* In2Ga4NP4As [P1], -0.5% biaxial strain in the (100) plane: PBEsol (remark: without LO-TO splitting) highest zone-center phonon 543 cm⁻¹